DFT results

NaPdAs (Cmcm) was studied in r2SCAN, where its formation enthalpy equals -0.6 eV atom⁻¹. Within r²SCAN+rVV10, NbO4Cl (P2_1) is found to have a formation enthalpy of -1.5 eV atom⁻¹. Rh2TiAs (Fm-3m) was studied in PBEsol, where its formation enthalpy equals -0.5 eV atom⁻¹. AlAg2Ti2 (I4/mmm) was studied in PBEsol, where its formation enthalpy equals -0.1 eV atom⁻¹. NaCl-type calcium monoselenide was studied in r2SCAN, where its formation enthalpy equals -2.3 eV atom⁻¹. As measured, it has a formation enthalpy of -368.2 kJ/mol, or -1.908 eV/atom (single crystal, 298 K). Within r2SCAN, Bi3PdZr5 (P6_3/mcm) is found to have a formation enthalpy of -0.5 eV atom⁻¹. AgRhY2 (P4/mmm) was studied in r2SCAN, where its formation enthalpy equals -0.6 eV atom⁻¹. Ga2Zn2Lu (I4/mmm) was studied in r2SCAN, where its formation enthalpy equals -0.4 eV atom⁻¹.